Simulation summary

With r2SCAN, we obtain for W_Al substitution at the Σ3 (112)[1-10] STGB in CsCl-type NiAl (solute concentration per unit boundary area: 1.24 nm⁻²) (remark: not checked against measurements) a ΔE_seg, most stable site, referenced to the like site in bulk NiAl (negative for binding) of -0.15 eV.